{"formula": "tetragonal KInTe2(101) surface", "sg": "No. 140", "case": "11.1 Å film", "xc": "GGA-PBE", "remark": "doubtful: it includes the strain energy of another functional's geometry", "γ_surf [J/m2]": 0.3}
{"formula": "trigonal Cd2PI(11-20) surface", "sg": "No. 156", "case": "8.7 Å film", "xc": "GGA-PBE", "remark": "doubtful: it includes the strain energy of another functional's geometry", "γ_surf [J/m2]": 0.2}
{"formula": "trigonal In3AsSb2(11-20) surface", "sg": "No. 156", "case": "4.5 Å film", "xc": "GGA-PBEsol", "γ_surf [J/m2]": 0.4}
{"formula": "monoclinic NiCuAl(010) surface", "sg": "No. 8", "case": "5.5 Å film", "xc": "EAM (force field)", "γ_surf [J/m2]": 1.6}
{"formula": "tetragonal LiZnPS4(100) surface", "sg": "No. 82", "case": "11.4 Å film", "xc": "GGA-PBEsol", "γ_surf [J/m2]": 0.3}
{"formula": "monoclinic ordered PbS0.8Se0.2(010) surface", "sg": "No. 12", "case": "4.3 Å film", "xc": "GGA-PBE", "γ_surf [J/m2]": 0.2}
{"formula": "monoclinic ordered Ga0.8Al0.2As0.8Sb0.2(010) surface", "sg": "No. 8", "case": "8.1 Å film", "xc": "GGA-PBEsol", "γ_surf [J/m2]": 0.7}
{"formula": "rutile-type SiO2(100) surface", "case": "18.9 Å film", "lab value": "SiO2 (phase not stated): mean surface energy 0.287 J/m² (surface free energy in vacuo)", "xc": "non-SCC DFTB (tight binding)", "γ_surf [J/m2]": 0.9}